Calculated properties

Task: estimate the TPSSh result for MnGe2O5 (space group P-1) (remark: not the ground state).
Answer: calculated E_gap 1.8 eV

Q: What does LDA give for MoTaS4 (space group P-6m2) (-0.5% uniaxial strain along [0001])?
A: The electronic density of states near the Fermi level (within about 0.2 eV) is 0.408 states/eV per atom, the E_strain is 0.115 meV atom⁻¹ and the uniaxial stress (tension positive) is -0.434 GPa.

Task: estimate the optB88-vdW result for intermetallic AuPd3 (space group Cmmm) (pressure: 6 GPa).
Answer: volume 16 Å³ per atom

Q: What does PET-OMat-S (machine-learned potential) give for intermetallic TiNbCo6 (space group Fm-3m)?
A: The longitudinal wave velocity of the polycrystalline aggregate is 6.227 km/s, the aggregate shear-wave velocity V_S is 3.441 km/s and the Debye characteristic temperature from elastic data is 501.7 K.

Q: What does r2SCAN give for intermetallic Ir4HgGa3 (space group P4/mmm) (in the Ir4ZnGa3 lattice)?
A: The reflectance R at λ = 589 nm is 49.15 %, the n(589 nm) is 3.389, the optical extinction coefficient at a wavelength of 589 nm is 2.719, the n(193 nm) is 2.456 and the optical extinction coefficient at a wavelength of 193 nm is 1.505.

Task: estimate the MACE-MPA-0 (machine-learned potential) result for Ti4MnAg3 (space group P4/mmm).
Answer: volume 16 Å³ per atom

Q: What does B3PW91 give for MgSiS3 (space group C2/c)?
A: The calculated minimum direct band gap is 3.524 eV.

Q: What does PBEsol give for Cs4Ag2AsSb (space group Amm2)?
A: The calculated E_gap is 1.0 eV.

Q: What does HSE06 give for GaAlB2As4 (space group P1)?
A: The calculated E_gap is 1.2 eV.

Task: estimate the HSE06+D3 result for the magnesium indium selenide MgIn2Se4 (space group R-3m).
Answer: volume 27 Å³ per atom

Q: What does r2SCAN give for the titanium tungsten palladium silicide TiWPd2Si2 (space group P21/m)?
A: The mass per unit volume is 9.511 g/cm^3, the average nearest-neighbor distance ⟨d_NN⟩ is 2.457 Å, the a-axis lattice constant is 6.380 Å, the lattice parameter b is 3.700 Å, the c-axis lattice parameter is 7.408 Å and the cell angle beta (conventional cell) is 90.94 °.

Task: estimate the HSE06+D3 result for C2H7N3O2 (space group P-1) (pressure: 2 GPa).
Answer: longest N bond length in the first coordination shell 1.442 Å and volume change -6.871 %

Q: What does PBEsol give for intermetallic Co2Ag2Cu3 (space group R3m) (pressure: 6 GPa)?
A: The volume change is -3.420 %.

Q: What does HSE06 give for intermetallic Fe10CoPd (space group P-1)?
A: The electronic density of states near the Fermi level (within about 0.4 eV) is 0.388 states/eV per atom, the spin polarization near E_F is -43.77 % and the largest atomic spin magnetic moment is 3.176 Bohr magnetons.

Task: estimate the TM result for the barium tungsten titanium oxide Ba2WTiO6 (space group Fm-3m) (in the Sr2WTiO6 lattice).
Answer: electronic density of states near the Fermi level (within about 0.2 eV) 0.282 states/eV per atom

Task: estimate the PBEsol result for SiGeC2 (space group P3m1) (at 4 GPa).
Answer: harmonic average of the effective mass of holes over crystal directions 0.580 m0